Simulation summary

r2SCAN+U gives Co2VO5 (space group #15) a calculated least direct gap of 0.71 eV.
r2SCAN+rVV10 predicts that HfTa2O7 (space group #46) has a volume of 12.1 Å³/atom.
DFT (r2SCAN) gives La2YCuO5 (space group P21/m) a density of 5.79 g/cm³, an energy above competing phases of 125 meV/atom and a cohesive energy of 6.44 eV/atom.
DFT (r2SCAN) predicts that Al2V3S6 (space group #163) has a volume of 16.6 Å³/atom.
Experiment gives PdF2 (P42/mnm) a density of 5.76 g/cm³ (tetragonal, 298 K). Experiment gives PdF2 (phase not stated) a cohesive energy of 3.46 eV per atom (heats of formation). DFT (r2SCAN) predicts that rutile-type PdF2 (space group P42/mnm) has a density of 5.69 g/cm³, an energy above competing phases of -92 meV/atom and a cohesive energy of 3.36 eV/atom.
DFT (r2SCAN) predicts that La2V2Ge3 (space group #12) has a density of 6.34 g/cm³, an energy above competing phases of 42 meV/atom, a cohesive energy of 4.79 eV/atom and a states at Fermi level of 0.35 per eV per atom.
DFT (r2SCAN) predicts that ordered Zr0.5Ti0.5O (space group #174) has an energy of formation of -2.81 eV/atom.
DFT (r2SCAN) predicts that Sc2HfN (space group #12) has an energy of formation of -1.08 eV/atom.
r2SCAN+U predicts that NiIn2O5 (space group P21/c) has a net moment of 0.00 μB/atom.
DFT (r2SCAN) predicts that Al2NbO5 (space group #2) has an energy of formation of -3.07 eV/atom.
Experimentally, BiMnO3 (phase not stated) has a Curie-Weiss temperature of 126 K. HSE06 fit to orders predicts that monoclinic bismuth manganese trioxide (space group #15) (transition: Curie) has a mean-field Curie temperature by the fit to orders in HSE06 of 184 K, a Curie-Weiss temperature by the fit to orders in HSE06 of 184 K, a magnon bandwidth by the fit to orders in HSE06 of 50 meV and a spin-wave stiffness by the fit to orders in HSE06 of 43 meV Å².
DFT (r2SCAN) predicts that CsSr4YAs4 (space group #31) has a density of 3.91 g/cm³, an energy above competing phases of 131 meV/atom and a cohesive energy of 3.55 eV/atom.
DFT (r2SCAN) gives Y4MnN5 (space group #63) (remark: the magnetic order is undecided) a largest atomic moment of 3.38 μB and a magnetisation of 0.00 T.
DFT (r2SCAN) predicts that Cs5CuGe2S8 (101) (space group #71) has a surface energy of 0.19 J/m2.
r2SCAN+rVV10 gives PtSi2P4 (space group P-3) a density of 4.74 g/cm³, an energy above competing phases of 43 meV/atom and a cohesive energy of 4.67 eV/atom.
r2SCAN+U+rVV10 predicts that Cu2GaO4 (space group #74) has a density of 6.16 g/cm³ and an energy above competing phases of 74 meV/atom.
r2SCAN+rVV10 gives Zn2AlO2(AsO4) (space group #63) a density of 5.23 g/cm³ and an energy above competing phases of 34 meV/atom.
DFT (r2SCAN) gives La6O8(O2) (space group #12) an energy of formation of -3.46 eV/atom.
DFT (r2SCAN) gives Sr5Mo3O12 (space group #14) a density of 5.59 g/cm³, an energy above competing phases of 74 meV/atom, a cohesive energy of 5.68 eV/atom and a states at Fermi level of 0.21 per eV per atom.
DFT (r2SCAN) predicts that W2MoN3 (space group #189) has a net moment of 0.00 μB/atom.
DFT (r2SCAN) predicts that YTa3N6 (space group #11) has an energy of formation of -1.30 eV/atom.
DFT (r2SCAN) predicts that FeGa3N4 (space group #156) has a calculated band gap of 1.40 eV.
r2SCAN+rVV10 gives AuSbO (space group #2) an energy of formation of -0.74 eV/atom.
DFT (r2SCAN) gives the (101) surface of Li3BP2O8 (space group P-1) a surface energy of 0.41 J/m2.